Calculated properties

DFT-PBEsol predicts that tetragonal SnSiO4 [I41/a, no. 88] has a frequency of the lowest Γ-point optical mode (negative values denote imaginary frequencies) of 156.8 cm^-1, an average electronic part of the relative permittivity of 4.472, a n∞ (orientational average) of 2.115 and a signed birefringence (nε − nω) of 0.015.